Calculated properties

Crystal; Space group; System; Functional; Result
TiTa2SiC4; P3m1; -; SevenNet-0 (machine-learned potential); "shear modulus (Hill average) 49.93 GPa; Young's modulus (Hill average) 138.6 GPa; elastic constant C11 289.3 GPa; elastic constant C12 167.1 GPa; elastic constant C13 159.3 GPa; elastic constant C33 302.6 GPa"
GaB2NAs2; P3m1; under 6 GPa pressure; HSE06; change in volume -3.615 %
BaB2SiS6; P1; -; evGW0@r²SCAN; calculated smallest direct gap 4.463 eV
Na2TiCrSe4; P2/m; -; PBEsol+DMFT; "largest lasting moment of a d shell in the paramagnet 3.491 μB; largest instantaneous moment of a d shell 3.673 μB"
barium tetrafluorostannate (BaSnF4); Amm2; -; PBEsol+D3; mean electron effective mass 0.54 m_e
KNa2LaI6; R3; -; PBEsol; "shear modulus (Hill average) 3.75 GPa; Young's modulus (Hill average) 10.21 GPa; elastic constant C11 16.88 GPa; elastic constant C12 10.66 GPa; elastic constant C13 9.66 GPa"
Ga3AlPAs3; Pmm2; -; HSE06; calculated smallest direct gap 1.804 eV
cesium hexafluoroosmate(V) (CsOsF6); R-3m; -; SOGGA; lowest optical phonon at the zone centre (negative if imaginary) -25.51 cm⁻¹